RPBE on r2SCAN geometries predicts that vacancy-mediated migration of Bi in niobium monocarbide (space group Fm-3m) (C-site substitutional–vacancy pair, vacancy also on the C site) (remark: the same calculation in r2SCAN missed its lab check; the ideal crystal is unstable in this method) has an activation energy for diffusion with a frozen-in vacancy concentration of 3.12 eV.

optB86b-vdW on r2SCAN geometries gives vacancy-mediated migration of K in OsAl (space group Pm-3m) (Al-site substitutional–vacancy pair, vacancy also on the Al site) (remark: the same calculation in r2SCAN missed its lab check) an activation energy for diffusion with a frozen-in vacancy concentration of 2.14 eV.

optB86b-vdW on r2SCAN geometries predicts that vacancy-mediated migration of Be in nickel monosilicide (space group Pnma) (Si sublattice, paired with V_Si, lattice parameters b < a < c) (remark: the same calculation in r2SCAN missed its lab check) has an activation energy for diffusion with a frozen-in vacancy concentration of 1.07 eV.

RPBE on r2SCAN geometries predicts that vacancy-mediated migration of Sn in molybdenum phosphide (space group P-6m2) (P-site substitutional–vacancy pair, vacancy also on the P site) (remark: the same calculation in r2SCAN missed its lab check) has an activation energy for diffusion with a frozen-in vacancy concentration of 1.98 eV.

optB86b-vdW on r2SCAN geometries predicts that vacancy-mediated migration of Ga in niobium trialuminide (space group I4/mmm) (Al-site substitutional–vacancy pair, vacancy also on the Al site) (remark: the same calculation in r2SCAN missed its lab check) has an activation energy for diffusion with a frozen-in vacancy concentration of 0.92 eV.

optB86b-vdW on r2SCAN geometries gives vacancy-mediated migration of Rh in platinum dialuminide (space group Fm-3m) (Al-site substitutional–vacancy pair, vacancy also on the Al site) (remark: the same calculation in r2SCAN missed its lab check) an activation energy for diffusion with a frozen-in vacancy concentration of 1.07 eV.

RPBE on r2SCAN geometries gives vacancy-mediated migration of Cd in hafnium carbide (space group Fm-3m) (Hf-site substitutional–vacancy pair, vacancy also on the Hf site) (remark: the same calculation in r2SCAN missed its lab check; a lower resting form isn't counted; a lower path may be missing) an activation energy for diffusion with a frozen-in vacancy concentration of 1.66 eV.

PBEsol on r2SCAN geometries gives vacancy-mediated migration of Sn in titanium disilicide (space group Cmcm) (Si-site substitution plus Si vacancy, a < c < b cell convention) (remark: the same calculation in r2SCAN missed its lab check) an activation energy for diffusion with a frozen-in vacancy concentration of 0.41 eV.

r2SCAN gives vacancy-mediated migration of Ti in Ta2AlC (space group P6_3/mmc) (begun from Ti on an Al site and an Al vacancy, lowest pair configuration with Ti relocated to an Ta site) (remark: this method missed its lab check) an activation energy for diffusion with a frozen-in vacancy concentration of 1.22 eV.

RPBE on r2SCAN geometries gives vacancy-mediated migration of Mo in Ni2Al3 (space group P-3m1) (Al-site substitutional–vacancy pair, vacancy also on the Al site) (remark: the same calculation in r2SCAN missed its lab check) an activation energy for diffusion with a frozen-in vacancy concentration of 0.81 eV.

optB86b-vdW on r2SCAN geometries gives Rh migration by the vacancy mechanism in MoN (space group Pnma) (on Mo's site, paired with a vacancy of Mo, axes b < c < a) (remark: the same calculation in r2SCAN missed its lab check; the perfect host can distort, which makes this less sure) an activation energy for diffusion with a frozen-in vacancy concentration of 2.57 eV.

PBEsol on r2SCAN geometries gives vacancy-mediated migration of Cd in ruthenium aluminide (space group Pm-3m) (Ru-site substitutional–vacancy pair, vacancy also on the Ru site) (remark: the same calculation in r2SCAN missed its lab check; an upper bound) an activation energy for diffusion with a frozen-in vacancy concentration of 2.29 eV.

RPBE on r2SCAN geometries gives vacancy-mediated migration of Fe in titanium monosilicide (space group Pnma) (Ti-site substitution plus Ti vacancy, b < c < a cell convention) (remark: the same calculation in r2SCAN missed its lab check) an activation energy for diffusion with a frozen-in vacancy concentration of 2.69 eV.

PBEsol on r2SCAN geometries gives vacancy-mediated migration of Ta in Ru2Al3 (space group I4/mmm) (Al-site substitutional–vacancy pair, vacancy also on the Al site) (remark: the same calculation in r2SCAN missed its lab check; a lower, disordered structure isn't counted) an activation energy for diffusion with a frozen-in vacancy concentration of 1.34 eV.

r2SCAN predicts that vacancy-mediated migration of Fe in IrAl (space group Pm-3m) (Al-site substitutional–vacancy pair, vacancy also on the Al site) (remark: this method missed its lab check; the ideal crystal is unstable in this method) has an activation energy for diffusion with a frozen-in vacancy concentration of 2.83 eV.

optB86b-vdW on r2SCAN geometries predicts that vacancy-mediated migration of Ca in rhodium silicide (space group Pnma) (Si sublattice, paired with V_Si, lattice parameters b < a < c) (remark: the same calculation in r2SCAN missed its lab check; an upper bound) has an activation energy for diffusion with a frozen-in vacancy concentration of 0.73 eV.

optB86b-vdW on r2SCAN geometries gives Fe migration by the vacancy mechanism in WC (space group P-6m2) (on C's site, paired with a vacancy of C) (remark: the same calculation in r2SCAN missed its lab check; an upper bound; a lower path may be missing) an activation energy for diffusion with a frozen-in vacancy concentration of 1.68 eV.

PBEsol on r2SCAN geometries predicts that Bi migration by the vacancy mechanism in NiAl (space group Pm-3m) (starting from Bi on Ni's site and a vacancy of Ni, whose lowest pair has Bi moved to Al's site) (remark: the same calculation in r2SCAN missed its lab check; may not be converged with the cell's size; an upper bound) has an activation energy for diffusion with a frozen-in vacancy concentration of 1.74 eV.

r2SCAN predicts that vacancy-mediated migration of Cd in tantalum nitride (space group P-6m2) (Ta-site substitutional–vacancy pair, vacancy also on the Ta site) (remark: this method missed its lab check) has an activation energy for diffusion with a frozen-in vacancy concentration of 2.94 eV.

PBEsol on r2SCAN geometries gives vacancy-mediated migration of Bi in purple plague (space group Fm-3m) (Al-site substitutional–vacancy pair, vacancy also on the Al site) (remark: the same calculation in r2SCAN missed its lab check; an upper bound) an activation energy for diffusion with a frozen-in vacancy concentration of 0.34 eV.

optB86b-vdW on r2SCAN geometries predicts that Cr migration by the vacancy mechanism in NiSi2 (space group Fm-3m) (on Ni's site, paired with a vacancy of Ni) (remark: the same calculation in r2SCAN missed its lab check) has an activation energy for diffusion with a frozen-in vacancy concentration of 3.37 eV.

RPBE on r2SCAN geometries gives vacancy-mediated migration of La in ScAl (space group Pm-3m) (begun from La on an Al site and an Al vacancy, lowest pair configuration with La relocated to an Sc site) (remark: the same calculation in r2SCAN missed its lab check; the whole cell distorts, so it may depend on the cell's size; may not be converged with the cell's size; an upper bound) an activation energy for diffusion with a frozen-in vacancy concentration of 1.67 eV.

RPBE on r2SCAN geometries gives Co migration by the vacancy mechanism in Ni2Si (space group Pnma) (on Ni's site, paired with a vacancy of Ni, axes b < a < c) (remark: the same calculation in r2SCAN missed its lab check) an activation energy for diffusion with a frozen-in vacancy concentration of 1.16 eV.

PBEsol on r2SCAN geometries predicts that Ga migration by the vacancy mechanism in Ta2C (space group P-3m1) (on Ta's site, paired with a vacancy of Ta) (remark: the same calculation in r2SCAN missed its lab check) has an activation energy for diffusion with a frozen-in vacancy concentration of 2.85 eV.

RPBE on r2SCAN geometries predicts that vacancy-mediated migration of Re in rhodium aluminide (space group Pm-3m) (Al-site substitutional–vacancy pair, vacancy also on the Al site) (remark: the same calculation in r2SCAN missed its lab check) has an activation energy for diffusion with a frozen-in vacancy concentration of 3.04 eV.

optB86b-vdW on r2SCAN geometries gives Mn migration by the vacancy mechanism in Ni3Si (space group Pm-3m) (on Ni's site, paired with a vacancy of Ni) (remark: the same calculation in r2SCAN missed its lab check; an upper bound) an activation energy for diffusion with a frozen-in vacancy concentration of 0.98 eV.

RPBE on r2SCAN geometries gives vacancy-mediated migration of Sn in zirconium disilicide (space group Cmcm) (Si-site substitution with a V_Si partner, c < a < b setting) (remark: the same calculation in r2SCAN missed its lab check) an activation energy for diffusion with a frozen-in vacancy concentration of 0.87 eV.

optB86b-vdW on r2SCAN geometries gives vacancy-mediated migration of Fe in zirconium nitride (space group Fm-3m) (Zr-site substitutional–vacancy pair, vacancy also on the Zr site) (remark: the same calculation in r2SCAN missed its lab check) an activation energy for diffusion with a frozen-in vacancy concentration of 2.87 eV.

PBEsol on r2SCAN geometries predicts that vacancy-mediated migration of Re in titanium trialuminide (space group I4/mmm) (begun from Re on an Al site and an Al vacancy, lowest pair configuration with Re relocated to an Ti site) (remark: the same calculation in r2SCAN missed its lab check) has an activation energy for diffusion with a frozen-in vacancy concentration of 0.74 eV.

optB86b-vdW on r2SCAN geometries predicts that vacancy-mediated migration of La in ruthenium monosilicide (space group Pm-3m) (Ru-site substitutional–vacancy pair, vacancy also on the Ru site) (remark: the same calculation in r2SCAN missed its lab check; an upper bound) has an activation energy for diffusion with a frozen-in vacancy concentration of 2.17 eV.

PBEsol on r2SCAN geometries predicts that vacancy-mediated migration of Mn in dimolybdenum carbide (space group Pbcn) (Mo-site substitution plus Mo vacancy, a < c < b cell convention) (remark: the same calculation in r2SCAN missed its lab check; a lower path may be missing) has an activation energy for diffusion with a frozen-in vacancy concentration of 2.58 eV.

PBEsol on r2SCAN geometries predicts that Sn migration by the vacancy mechanism in RuTi (space group Pm-3m) (on Ti's site, paired with a vacancy of Ti) (remark: the same calculation in r2SCAN missed its lab check; an upper bound) has an activation energy for diffusion with a frozen-in vacancy concentration of 2.63 eV.